Simulation summary

r²SCAN run on mercury tungstate [I41/a] (remark: doubtful: the cell is unstable against strain in DFT) finished: G_VRH = 10.47 GPa, Hill-averaged Young's modulus = 30.36 GPa, elastic tensor component C11 = 134.1 GPa, elastic tensor component C12 = 83.69 GPa, elastic tensor component C13 = 83.55 GPa, elastic tensor component C33 = 128.3 GPa
GGA-PBEsol run on TiPtSi [P-62m] finished: G_VRH = 101.0 GPa, Hill-averaged Young's modulus = 260.4 GPa, E − E(Pnma) = 46.97 meV atom⁻¹, VRH Poisson's ratio = 0.288, longitudinal wave speed c_L in a polycrystal = 5.752 km/s, isotropic aggregate V_S = 3.136 km/s
DFT-LDA run on GeSnTe2 [P4/mmm] finished: G_VRH = 37.34 GPa, Hill-averaged Young's modulus = 91.47 GPa, elastic tensor component C11 = 103.1 GPa, elastic tensor component C12 = 60.48 GPa, elastic tensor component C13 = 2.56 GPa, elastic tensor component C33 = 161.4 GPa
SOGGA11 run on Hg3ZnS4 [Amm2] finished: G_VRH = 20.45 GPa, Hill-averaged Young's modulus = 52.99 GPa, VRH Poisson's ratio = 0.295, longitudinal wave speed c_L in a polycrystal = 3.376 km/s, isotropic aggregate V_S = 1.819 km/s
MACE-MPA-0 (machine-learned potential) run on Ca5Cd4Sn [P4/mmm] finished: G_VRH = 18.06 GPa, Hill-averaged Young's modulus = 44.95 GPa, elastic tensor component C11 = 43.16 GPa, elastic tensor component C12 = 21.43 GPa, elastic tensor component C13 = 22.45 GPa, elastic tensor component C33 = 44.83 GPa
PET-OMat-S (machine-learned potential) run on Mg2Cd2ZnS5 [Imm2] finished: G_VRH = 20.83 GPa, Hill-averaged Young's modulus = 55.66 GPa, VRH Poisson's ratio = 0.336, longitudinal wave speed c_L in a polycrystal = 4.903 km/s, isotropic aggregate V_S = 2.439 km/s, θ_D from elastic constants = 283.8 K
MACE-MPA-0 (machine-learned potential) run on La2RhIn4Pb2 [I4/mmm] finished: G_VRH = 28.91 GPa, Hill-averaged Young's modulus = 74.86 GPa, elastic tensor component C11 = 102.7 GPa, elastic tensor component C12 = 40.53 GPa, elastic tensor component C13 = 38.28 GPa, elastic tensor component C33 = 108.2 GPa
PET-OMat-S+D3(BJ) (machine-learned potential) run on Rb2CaMgSb2 [P-4m2] finished: G_VRH = 11.51 GPa, Hill-averaged Young's modulus = 29.31 GPa, elastic tensor component C11 = 42.28 GPa, elastic tensor component C12 = 9.79 GPa, elastic tensor component C13 = 13.94 GPa, elastic tensor component C33 = 34.75 GPa
GGA-PBEsol run on CsLiOsO4 [I-4] finished: G_VRH = 6.93 GPa, Hill-averaged Young's modulus = 18.25 GPa, elastic tensor component C11 = 31.53 GPa, elastic tensor component C12 = 3.61 GPa, elastic tensor component C13 = 12.37 GPa, elastic tensor component C33 = 32.03 GPa
rVV10 run on CaH2S2 [P-3m1], on the lattice of SrH2S2 finished: G_VRH = 7.49 GPa, Hill-averaged Young's modulus = 17.99 GPa, elastic tensor component C11 = 31.06 GPa, elastic tensor component C12 = 12.01 GPa, elastic tensor component C13 = 1.98 GPa
PET-OMat-S (machine-learned potential) run on WPt5 [Amm2] finished: G_VRH = 72.44 GPa, Hill-averaged Young's modulus = 198.3 GPa, VRH Poisson's ratio = 0.369, longitudinal wave speed c_L in a polycrystal = 4.119 km/s, isotropic aggregate V_S = 1.878 km/s, θ_D from elastic constants = 252.1 K
MACE-MPA-0 (machine-learned potential) run on CdAuSb [P63mc] finished: G_VRH = 9.52 GPa, Hill-averaged Young's modulus = 27.07 GPa, elastic tensor component C11 = 73.95 GPa, elastic tensor component C12 = 63.89 GPa, elastic tensor component C13 = 45.24 GPa, elastic tensor component C33 = 69.37 GPa